DFT results

Formula & Symmetry & Method & Result \\
\hline
BeZnS$_{2}$ & P3m1, no. 156 & PET-MAD-S 1.6 (machine-learned potential) & elastic constant C44 38.82 GPa; Poisson's ratio (Hill average) 0.270; longitudinal speed of sound in a polycrystal 6.524 km/s; transverse speed of sound in a polycrystal 3.661 km/s; elastic Debye temperature 471.7 K \\
AlB2 & P6/mmm & PET-OMAD-S (machine-learned potential) & elastic constant C44 26.81 GPa; highest zone-centre vibration of the computed cell 937.7 cm⁻¹; Poisson's ratio (Hill average) 0.262 \\
KCdBi & P4/nmm, no. 129 & GGA-PBEsol & elastic constant C44 7.92 GPa; Poisson's ratio (Hill average) 0.291; longitudinal speed of sound in a polycrystal 2.451 km/s; transverse speed of sound in a polycrystal 1.331 km/s; elastic Debye temperature 137.9 K \\
zircon-type LuVO$_{4}$ & I4$_{1}$/amd, no. 141 & GGA-PBEsol & elastic constant C44 46.51 GPa; Poisson's ratio (Hill average) 0.334; longitudinal speed of sound in a polycrystal 5.904 km/s; transverse speed of sound in a polycrystal 2.946 km/s; elastic Debye temperature 421.9 K \\
TiAl$_{2}$ & Fm-3m, no. 225 & GGA-PBE & elastic constant C44 7.72 GPa; Poisson's ratio (Hill average) 0.446; longitudinal speed of sound in a polycrystal 5.377 km/s; transverse speed of sound in a polycrystal 1.673 km/s; elastic Debye temperature 209.2 K \\
Hf$_{2}$ZrCN$_{2}$ & P3m1, no. 156 & PET-OMat-S (machine-learned potential) & elastic constant C44 164.4 GPa; Poisson's ratio (Hill average) 0.230; longitudinal speed of sound in a polycrystal 6.237 km/s; transverse speed of sound in a polycrystal 3.692 km/s; elastic Debye temperature 529.5 K \\
TaTiCo6 & P-6m2 & PET-OMat-S (machine-learned potential) & elastic constant C44 78.17 GPa; Poisson's ratio (Hill average) 0.311; longitudinal speed of sound in a polycrystal 5.638 km/s; transverse speed of sound in a polycrystal 2.954 km/s; elastic Debye temperature 432.6 K \\
TiWAlC & P-6m2, no. 187 & PET-OMAD-S (machine-learned potential) & elastic constant C44 128.2 GPa; Poisson's ratio (Hill average) 0.230; longitudinal speed of sound in a polycrystal 6.100 km/s; transverse speed of sound in a polycrystal 3.610 km/s; elastic Debye temperature 504.2 K \\